crystal; functional; remark; reaction energy (each species adsorbed separately) [eV]
CCH2OH(a) → CH2C(a) + OH(a) on the cobalt (0001) surface; optB88-vdW//rev-vdW-DF2; not checked against measurements; -0.79